Calculated properties

[r2SCAN] orthorhombic Zr4C2As in Cmcm, No. 63: volume-specific absorption cross-section σ_abs/V of a small sphere in H₂O (400–700 nm) = 14 μm²/μm³, volume-specific absorption cross-section σ_abs/V of a small sphere in H₂O (700–1350 nm) = 5.7 μm²/μm³
[r2SCAN] hexagonal Hf6CuSb2 (hafnium copper antimonide) in P-62m, No. 189: volume-specific absorption cross-section σ_abs/V of a small sphere in H₂O (400–700 nm) = 14 μm²/μm³, volume-specific absorption cross-section σ_abs/V of a small sphere in H₂O (700–1350 nm) = 4.8 μm²/μm³
[r2SCAN] monoclinic Y3Rh2Ge4 (yttrium rhodium germanide) in C2/m, No. 12: volume-specific absorption cross-section σ_abs/V of a small sphere in H₂O (400–700 nm) = 15 μm²/μm³, volume-specific absorption cross-section σ_abs/V of a small sphere in H₂O (700–1350 nm) = 6.2 μm²/μm³
[r2SCAN] HfIrAuZn in I-4m2: volume-specific absorption cross-section σ_abs/V of a small sphere in H₂O (400–700 nm) = 12 μm²/μm³, volume-specific absorption cross-section σ_abs/V of a small sphere in H₂O (700–1350 nm) = 3.7 μm²/μm³
[r2SCAN] tetragonal MgZrTi2C (magnesium zirconium titanium carbide) in P4/mmm, No. 123: volume-specific absorption cross-section σ_abs/V of a small sphere in H₂O (400–700 nm) = 15 μm²/μm³, volume-specific absorption cross-section σ_abs/V of a small sphere in H₂O (700–1350 nm) = 5.0 μm²/μm³
[r2SCAN] Ti5Si2C3 in R-3m: volume-specific absorption cross-section σ_abs/V of a small sphere in H₂O (400–700 nm) = 13 μm²/μm³, volume-specific absorption cross-section σ_abs/V of a small sphere in H₂O (700–1350 nm) = 5.3 μm²/μm³
[r2SCAN] tetragonal Pd4B (palladium boride) in I4_1/amd, No. 141: volume-specific absorption cross-section σ_abs/V of a small sphere in H₂O (400–700 nm) = 20 μm²/μm³, volume-specific absorption cross-section σ_abs/V of a small sphere in H₂O (700–1350 nm) = 4.9 μm²/μm³
[r2SCAN] rhombohedral Ag-Ga-Al compound Ag6Ga3Al2 in R-3m, No. 166: volume-specific absorption cross-section σ_abs/V of a small sphere in H₂O (400–700 nm) = 8.6 μm²/μm³, volume-specific absorption cross-section σ_abs/V of a small sphere in H₂O (700–1350 nm) = 2.6 μm²/μm³
[r2SCAN] tetragonal Ag-Au-Zn compound AgAu2Zn2 in P4/mbm, No. 127: volume-specific absorption cross-section σ_abs/V of a small sphere in H₂O (400–700 nm) = 15 μm²/μm³, volume-specific absorption cross-section σ_abs/V of a small sphere in H₂O (700–1350 nm) = 3.5 μm²/μm³
[r2SCAN] V6Mo5Ir in Immm: volume-specific absorption cross-section σ_abs/V of a small sphere in H₂O (400–700 nm) = 9.6 μm²/μm³, volume-specific absorption cross-section σ_abs/V of a small sphere in H₂O (700–1350 nm) = 3.6 μm²/μm³
[r2SCAN] orthorhombic Hf-Mn-Fe compound Hf6MnFe5 in Immm, No. 71: volume-specific absorption cross-section σ_abs/V of a small sphere in H₂O (400–700 nm) = 8.8 μm²/μm³, volume-specific absorption cross-section σ_abs/V of a small sphere in H₂O (700–1350 nm) = 3.5 μm²/μm³
[r2SCAN] Ca2Ir3Ge4 in Cmce: volume-specific absorption cross-section σ_abs/V of a small sphere in H₂O (400–700 nm) = 18 μm²/μm³, volume-specific absorption cross-section σ_abs/V of a small sphere in H₂O (700–1350 nm) = 6.3 μm²/μm³